interstitial Mg in amorphous Ta₃₆Si₁₄N₅₀, starting positions at the largest voids, after relaxation, mean over sites; RPBE on r2SCAN geometries (remark: not checked against measurements; a learned potential made the glass; the glass settled further at some sites); solution energy with bulk magnesium as the reference state -0.54 eV
bond breaking in a free YF molecule to give neutral Y and F atoms; PBE0-D3(BJ)//ωB97X-D3(BJ) (remark: not checked against measurements; an atom's spin-orbit lowering may be too small); bond dissociation energy at 0 K 6.69 eV
methylated amorphous SiO2 (a model of SiOCH), with 2.8 Si-CH3 and 1.4 OH per nm², reaction O-H* + MoO2Br2 → O-MoO2Br* + HBr, 1.45 nm² cell; r2SCAN+rVV10 (remark: one patch of a glass that a learned potential made; the slab may have a lower form); d(Mo–O) of the new bond in the product 1.86 angstrom
gas-phase reaction WCl → W + Cl; ωB97M-V//PBE0-D3(BJ) in PySCF (remark: a ground state's spin is unsure); ΔH_diss(298 K) of the bond 403.3 kJ mol⁻¹
HfO₂ in the polar orthorhombic Pca2_1 phase, film orientation (001), biaxial strain +1%, domain state: single, tensor axes: 1 = long axis, 3 = P direction from the fluorite reference; r2SCAN+rVV10 (remark: not checked against measurements); elastic stiffness C11 361 GPa; elastic stiffness C22 409 GPa; elastic stiffness C33 390 GPa; elastic stiffness C23 124 GPa; elastic stiffness C13 102 GPa; elastic stiffness C12 128 GPa
Al in place of one Sc atom in the top plane of the Sc-terminated ScSi(010) surface, axes c < a < b; BEEF-vdW on rescaled rev-vdW-DF2 geometries (remark: the same calculation in rev-vdW-DF2 missed its lab check on pure metals); E_f(Al_Sc) with respect to solid Al and Sc 1.95 eV
gaseous SiMe2Cl2⁻, doublet, anion of: dichlorodimethylsilane; ωB97X-D3(BJ) (remark: the ion is at best metastable); Si–C interatomic distance (central atom to ligand) 1.895 angstrom; Si–Cl interatomic distance (central atom to ligand) 2.327 angstrom; C–Si–C valence angle 108 °; C-Si-Cl bond angle 96 °; Cl–Si–Cl valence angle 160 °
Si(100)-(2×1), with one OH and one H on each dimer, and every OH on the same side of the row, band of the bend of OH bonded to Si (one mode per cell) at the reacting site after the step O-H* + HfCl4 → O-HfCl3* + HCl, 1.2 nm² cell; GGA-PBEsol (remark: the product may have lower forms); harmonic wavenumber 835 cm-1
clean InAs(110), reaction Si (adatom) + In (top layer) → Si (top layer) + In (adatom) (an adatom's exchange into the top layer), 1.57 nm² cell; RPBE//r2SCAN+rVV10 (remark: not checked against measurements); E_rxn -1.39 eV
CuHfSi₂ (P4/nmm, no. 129); r2SCAN + Boltzmann transport with electron-phonon scattering (remark: this method missed its lab check on Hall coefficients for a constant mean free path); ordinary low-field Hall coefficient RH for B ∥ a at 295 K (negative for electrons) 4.57 ×10⁻¹⁰ m³/C; ordinary weak-field Hall coefficient at 295 K with the field along the c axis (negative for electron-like carriers) 0.415 ×10⁻¹⁰ m³/C; ordinary Hall coefficient R0 in the weak-field limit at 295 K, averaged over directions (negative for electron-like carriers) 3.18 ×10⁻¹⁰ m³/C; μ_Hall (295 K, e-ph scattering only, from direction-averaged quantities) 16 cm²/(V s)
the reaction cyclo[CH(CH2CH3)CH2CH2CH2CH2CH2]* → cyclo[C(CH2CH3)CH2CH2CH2CH2CH2]* + H* on Mo(110); rev-vdW-DF2; r(C···H) of the scissile bond in the transition structure 1.58 angstrom; ν‡ (magnitude of the imaginary frequency, fixed slab) 1029 cm-1; net adsorbate charge at the transition state from Bader analysis -0.43 e; ΔZPE‡ (forward) -0.19 eV
an isolated pair of neutral P and Ca atoms, lowest electronic state found, head-on collision, by centre-of-mass energy; scalar-relativistic ωB97M-V (remark: not checked against measurements); minimum internuclear distance at a collision energy of 1000 eV 0.441 angstrom; minimum internuclear distance at a collision energy of 3000 eV 0.2825 angstrom
the gas-phase dissociative electron attachment e⁻ + TaCl5(py) → TaCl4(py)⁻ + Cl, py: pyridine; r2SCAN-D4//ωB97X-D3(BJ) (remark: not checked against measurements); minimum energy thermochemically required for the reaction at 0 K 2.02 eV
gaseous Mg(EtCp), name: (ethylcyclopentadienyl)magnesium; binary-encounter-Bethe (BEB) theory on Hartree-Fock orbitals with an ωB97M-V threshold (remark: not checked against measurements); total electron-impact ionization cross section at 50 eV 18.7 Å²; total electron-impact ionization cross section at 70 eV 19.2 Å²; total electron-impact ionization cross section at 100 eV 18.3 Å²; total electron-impact ionization cross section at 200 eV 14.1 Å²; total electron-impact ionization cross section at 500 eV 8.11 Å²; total electron-impact ionization cross section at 1000 eV 4.88 Å²
AlAu (P2₁/m, no. 11), native Au interstitial (Auᵢ), most stable open-site configuration found, dumbbells excluded, monoclinic angle β = 92°; PBEsol + dilute-defect thermodynamics (remark: not checked against measurements); E_f^eff (300 °C, stoichiometric) 1.65 eV; effective formation energy at 300 °C with 0.2 at.% excess Al 2.13 eV; effective formation energy at 300 °C with 0.2 at.% excess Au 1.17 eV
the reaction SiClF2* → SiF2* + Cl* on Ni/Si-terminated NiSi(010) (axes b < a < c); rev-vdW-DF2 (remark: not checked against measurements); ΔE_rxn (species adsorbed separately) -0.42 eV
InGaZnO₄ (amorphous), Ga atom (bonded to 4 O; 3.79 Å from the defect) at an O vacancy holding one H (charge -1; as H on metal; the missing O was bonded to 3 In and 1 Zn; nearest metals Zn at 1.5 Å, Zn at 1.7 Å, Zn at 1.8 Å, Zn at 2.4 Å and Zn at 3.2 Å); r²SCAN (remark: not checked against measurements; a learned potential made the glass; metals trap two of the electrons, and in HSE06 such forms are almost never as stable as charge +1; includes a lasting rearrangement of the glass; without the cell's charged background, about 0.2 eV higher per unit of positive charge; with the core hole its sign may differ); Ga 1s binding energy shift without final-state effects, relative to the Ga average in the defect-free film 0.09 eV; initial-state gallium 1s core-electron binding energy minus that of the same atom without the defect 0.00 eV
Al adatom defect in free-standing monolayer GaSe; dielectric-dependent range-separated hybrid r2SCAN (remark: such values missed their lab check); (+1/-1) transition level above the valence band 2.62 eV; (+1/-1) transition level below the conduction band 1.12 eV; absolute (+1/-1) transition level (vacuum level = 0) -4.17 eV
zinc blende Si₀.₅Ge₀.₅ (F4̄3m, no. 216), native Ge interstitial (Geᵢ), atomically ordered alloy, net magnetization 1 μB/cell (q = +1), 0 μB/cell (q = 0), metastable structure at q = +1; r²SCAN (remark: one charge is never the lowest (negative U); the same atoms are lower as another defect; one charge would lose its carrier to a band; such values missed their lab check); reorganisation energy λ for q = 0, starting at the q = +1 equilibrium geometry 0.41 eV
bare copper(111), reaction HfCp(NMe2)3 → C11H22HfN3* + H* (by C-H scission; HfCp(NMe2)3 = (cyclopentadienyl)tris(dimethylamido)hafnium) at a full inhibitor layer of benzenethiol (bound by PhSH → C6H5S* + ½ H2; 5.4 per nm²), less one molecule per cell,, slab cell with a surface area of 1.48 nm²; r2SCAN+rVV10 (remark: not checked against measurements; a higher saddle may lie on the way; a surface atom is drawn up, over an unknown barrier; an unconfirmed saddle); apparent activation energy relative to the separated reactants 2.37 eV; reaction barrier from the adsorbed state 3.06 eV; change in transition-state energy on inhibition, inhibited minus uninhibited, most favourable site on each surface 3.01 eV
single Ag atom on freestanding 1T-PtS₂ monolayer with two S vacancies at nearest sites on opposite faces; HSE06+rVV10 on r2SCAN+rVV10 geometries (remark: not checked against measurements; the empty opening is metastable); through-sheet diffusion barrier from where the atom lands 2.00 eV
gas-phase reaction TeMeCl → TeMe + Cl; a collision-limit estimate on ωB97M(2)//PBE0-D3(BJ) (remark: not checked against measurements; spin-orbit coupling is treated only roughly); log10(k∞,max/s⁻¹) at 200 °C -12.6; log10(k∞,max/s⁻¹) at 300 °C -7.6; log10(k∞,max/s⁻¹) at 400 °C -4.2
regular Al-O bond near the interface of amorphous Al2O3 on β-Ga2O3(-201), 1.7 Å into the amorphous Al2O3 from interface 1, total charge 0, reaction: among the atoms of Al-O + H2, a step that breaks Al-O and forms Al-H; HISS (remark: one path at one site in one model; an end point may not be fully relaxed; not checked against measurements); FS energy referenced to the separated reactants, neutral site and gas-phase H₂ 2.07 eV
Zn and Mo co-doped wurtzite AlN (12.5% and 4.17% of cation sites, respectively), zero external stress, random alloy modelled by one Al₄₀Zn₆Mo₂N₄₈ SQS; r2SCAN+rVV10; density ρ 3.776 g/cm^3
CaF₂ (Fm3̄m, no. 225), slip along [100] on the (001) plane, slip between atomic layers separated by 1.36 Å; PBEsol on r2SCAN geometries (remark: not checked against measurements); unstable stacking energy, atoms relaxed only perpendicular to the fault plane 877 mJ/m²
Ru(0001)-(2×2) with 0.25 ML of O in hcp sites, I atom (bonded to Ti) of intact adsorbed TiI4, θ = 0.99 nm⁻²; PBEsol ΔSCF on r2SCAN+rVV10 geometries (remark: its lab check passed, but had no case like this; partly dissociated, with a bond stretched by over 18%; at best metastable, as a reacted form is lower; a bond of the surface opens); I 3d5/2 core-level binding energy (CLBE, Fermi-level reference, aligned to one measured peak) 618.86 eV
amorphous InGaZnO_x (In/Ga/Zn molar ratio 2/2/1), Zn atom (bonded to 5 O; 3.27 Å from the defect) at interstitial H (charge -1; as H on metal; nearest metals Ga at 1.6 Å, In at 2.5 Å, Zn at 3.3 Å, Zn at 3.3 Å and In at 3.3 Å); HSE06 on r2SCAN geometries (remark: such values missed their lab check; a learned potential made the glass; usually not the lowest form at this charge); C_Q(⁶⁷Zn) -17.9 MHz
aqueous cleavage of the Si-O bond of Si(OH)3-OSi(OH)3 (a cluster model of SiO2) by water (helped by acetic acid), 3 extra explicit H2O, [etchant] = 1 M, associative pathway; ωB97M-V/SMD//B3LYP-D4 (remark: this method missed its lab check; the change with temperature is unreliable); ΔG‡ at 80 °C (maximum rise in G from the reactants or any prior minimum) 98.2 kJ mol⁻¹; lg(k/s⁻¹) per bond from Eyring theory at 80 °C and c(etchant) = 1 mol/L -1.7
phosphosilicate glass with one P to eight Si (modelled as Si32P4O74), reaction P=O + HF → P(F)-OH of one molecule with one P=O bond, at one 1.45 Å bond picked as typical, with the attacked P bonded to O at 1.45, O at 1.55, O at 1.55 and O at 1.59 Å, and the double bond's O to 1 P, at the transition state; r2SCAN+rVV10 (remark: the glass is a bond-switching model); attacked-P Bader charge 3.79 e; net Bader charge on the double-bond oxygen -1.45 e; Bader charge q of the F from the incoming molecule -0.79 e; Bader charge on the transferred H atom 0.70 e
the aqueous oxidation of the Si-Si bond of SiH-Si at a corner of a ten-atom cage cut from silicon and capped with H, as on a (111) face (a cluster model of silicon) by peracetic acid, 3 further explicit waters, etchant at 1 mol/L, one-step oxidation; ωB97M-V/SMD//B3LYP-D4 (remark: this method missed its lab check); ΔG‡ at 25 °C (maximum rise in G from the reactants or any prior minimum) 121.4 kJ mol⁻¹; lg(k/s⁻¹) per bond from Eyring theory at 25 °C and c(etchant) = 1 mol/L -8.5; Eyring log(k2/M⁻¹ s⁻¹) per bond at 25 °C and infinite dilution -8.5
gas-phase reaction YI2 → YI + I; a collision-limit estimate on ωB97M-V//PBE0-D3(BJ) (remark: not checked against measurements); log10(k∞,max/s⁻¹) at 200 °C -21.4; log10(k∞,max/s⁻¹) at 300 °C -15.1; log10(k∞,max/s⁻¹) at 400 °C -10.6
2H-WS2 (P63/mmc), interstitial Ru; DD-RSH-CAM (remark: a lower state may be missing; a charge may not be stable; this method missed its lab check); highest thermodynamically stable charge state 2 e; lowest thermodynamically stable charge state -2 e